Calculated properties

- V_O with added N near the a-ZrO2/a-SiO2 interface, 0.3 angstroms inside the ZrO2 (amorphous) from interface 1: HSE06 hybrid DFT (remark: one site in one model; a metastable level; the passivant doesn't stay bonded at the defect; includes a wider rearrangement of the stack; an unsure charge correction; this method missed its lab check) trap energy ET − EV for the +5/+4 transition, with respect to the a-ZrO2 valence band 1.59 eV
- interstitial O near the interface of amorphous ZrO2 on amorphous Al2O3, 5.1 Å into the amorphous Al2O3 from interface 2, bonded to 2 O at charge +2, bonded to 3 Al at charge -2: HSE06 hybrid DFT (remark: one site in one model; the defect moves or rebonds away from this site; not converged with the cell's size; this method missed its lab check) trap energy ET − EV for the 0/-2 transition, with respect to the a-ZrO2 valence band 1.95 eV, trap level (0/-2) below EC of a-ZrO2 3.11 eV, trap energy ET − EV for the 0/-2 transition, with respect to the a-Al2O3 valence band 1.65 eV, trap level (0/-2) below EC of a-Al2O3 3.79 eV